Crystal  Symmetry  Case  Theory  Remark  Result
molybdenum tetraphosphide  No. 15  holes in the valence band  HSE06+SOC  -  Seebeck coefficient at 600 K (doping 1e+18 per cm³) -27 μV/K; Seebeck coefficient at 600 K (doping 1e+19 per cm³) 10 μV/K; Seebeck coefficient at 600 K (doping 1e+20 per cm³) 122 μV/K; Seebeck coefficient at 600 K (doping 1e+21 per cm³) 45 μV/K
tin(IV) sulfide  No. 227  free carriers (electrons)  HSE06+SOC  -  Seebeck coefficient at 600 K (doping 1e+18 per cm³) -574 μV/K; Seebeck coefficient at 600 K (doping 1e+19 per cm³) -377 μV/K; Seebeck coefficient at 600 K (doping 1e+20 per cm³) -189 μV/K; Seebeck coefficient at 600 K (doping 1e+21 per cm³) -57 μV/K
RbBS2  R-3c  holes  r²SCAN+SOC  -  Seebeck coefficient at 600 K (doping 1e+18 per cm³) 667 μV/K; Seebeck coefficient at 600 K (doping 1e+19 per cm³) 468 μV/K; Seebeck coefficient at 600 K (doping 1e+20 per cm³) 274 μV/K; Seebeck coefficient at 600 K (doping 1e+21 per cm³) 100 μV/K
La3ONS2  C2/m  electrons  r²SCAN+SOC  -  Seebeck coefficient at 600 K (doping 1e+18 per cm³) -642 μV/K; Seebeck coefficient at 600 K (doping 1e+19 per cm³) -445 μV/K; Seebeck coefficient at 600 K (doping 1e+20 per cm³) -254 μV/K; Seebeck coefficient at 600 K (doping 1e+21 per cm³) -100 μV/K
In<sub>2</sub>ScYO<sub>6</sub>  No. 146  free carriers (electrons)  r²SCAN+SOC  -  Seebeck coefficient at 600 K (doping 1e+18 per cm³) -466 μV/K; Seebeck coefficient at 600 K (doping 1e+19 per cm³) -271 μV/K; Seebeck coefficient at 600 K (doping 1e+20 per cm³) -105 μV/K
K<sub>2</sub>NaN<sub>3</sub>H<sub>6</sub>  No. 84  holes in the valence band  r²SCAN+SOC  The holes are so heavy that they may hop rather than move in bands, which the calculation assumes  Seebeck coefficient at 600 K (doping 1e+18 per cm³) 800 μV/K; Seebeck coefficient at 600 K (doping 1e+19 per cm³) 601 μV/K; Seebeck coefficient at 600 K (doping 1e+20 per cm³) 403 μV/K; Seebeck coefficient at 600 K (doping 1e+21 per cm³) 208 μV/K
strontium orthotitanate  No. 14  holes in the valence band  HSE06+SOC  The holes are so heavy that they may hop rather than move in bands, which the calculation assumes  Seebeck coefficient at 600 K (doping 1e+18 per cm³) 778 μV/K; Seebeck coefficient at 600 K (doping 1e+19 per cm³) 579 μV/K; Seebeck coefficient at 600 K (doping 1e+20 per cm³) 381 μV/K; Seebeck coefficient at 600 K (doping 1e+21 per cm³) 186 μV/K
C₁₀H₈AgN₃O₂  P2/c, monoclinic  electrons as charge carriers  HSE06+SOC  -  Seebeck coefficient at 600 K (doping 1e+18 per cm³) -723 μV/K; Seebeck coefficient at 600 K (doping 1e+19 per cm³) -524 μV/K; Seebeck coefficient at 600 K (doping 1e+20 per cm³) -327 μV/K; Seebeck coefficient at 600 K (doping 1e+21 per cm³) -138 μV/K